First-principles data

* a-InGaZnO4 model prepared by cooling at 3 K/ps, O atom (bonded to 2 Ga and 2 Zn at 1.93 to 2.16 Å), defect-free, quenched sample 2: LAK on r²SCAN geometries (remark: such values missed their lab check; a learned potential made the glass) ¹⁷O quadrupole coupling C_Q (eQV_zz/h) 3.19 MHz